Benchmark for Sm2SiO4Se (Pbcm)

Density
- calculated, r2SCAN meta-GGA: 6.6 g/cm³
- expt.: 6.595 g/cm³ (orthorhombic, calculated from X-ray cell)